When Ag4Br3Cl (space group No. 38) is calculated with LDA (remark: doubtful: it includes the strain energy of another functional's geometry), the E_mix (ref. AgCl and AgBr, both P42/mnm) is 1.757 meV/atom.